Calculated properties

* Mo4ReS9Te [Cm], (001) plane strained biaxially by -1.6%: rVV10 longest distance from Re to its first shell of neighbours 2.430 Å, strain normal to the (001) plane 1.619 %